Calculated properties

Crystal  Space group  Case  Method  Remark  Highest Γ-point phonon frequency [cm⁻¹]
ordered TaAs₀.₄P₀.₆  P-6m2  -  PBEsol  without LO-TO splitting  400
InGa₃NP₂As  Pmm2  (001) in-plane biaxial strain of +3%, no out-of-plane cell relaxation  PBEsol  without LO-TO splitting  515
TiPt₆Pd  P4/mmm  biaxially strained by +2% in the (001) plane  PBEsol  without LO-TO splitting  196
V₃In  Cmmm  -  SevenNet-l3i5 (machine-learned potential)  without LO-TO splitting  258
LuBrI₂  P2₁/m  at the lattice parameters of LaBrI₂  r2SCAN+D3(BJ)  without LO-TO splitting  138
GaPSiSe  P3m1  -  PET-OMat-S+D3(BJ) (machine-learned potential)  without LO-TO splitting  472
Ag₃TeF  R3  -  PBEsol+D3  doubtful: it relaxed to a cell whose proportions differ from the given one's by over 8%; without LO-TO splitting  289
Ag₂Ga₂SeSTe₂  C2  biaxially strained by -0.5% in the (001) plane  MACE-MPA-0 (machine-learned potential)  without LO-TO splitting  283
LaMo₅  P4/mmm  -  HSE06  without LO-TO splitting  262
Al₂In₂PAsSb₂  Cm  -1.5% uniaxial deformation along [100], cell otherwise fixed  MACE-MPA-0 (machine-learned potential)  without LO-TO splitting  344
MnSnO₃  R-3  at the lattice parameters of MgSnO₃  r2SCAN  without LO-TO splitting  660
Rb₂TiCl₄Br₂  I4/mmm  biaxially strained by +2.4% in the (001) plane  LDA  without LO-TO splitting  339
ScCuRhSi₂  I-4m2  -  SevenNet-l3i5 (machine-learned potential)  without LO-TO splitting  492
Cd₄Hg₂S₄TeSe  P1  (001) in-plane biaxial strain of +4.5%, no out-of-plane cell relaxation  MACE-MPA-0 (machine-learned potential)  without LO-TO splitting  230
AuPbBi  F-43m  -  r2SCAN  without LO-TO splitting  80
YCuMg₅  P4/mmm  -  HSE06  without LO-TO splitting  250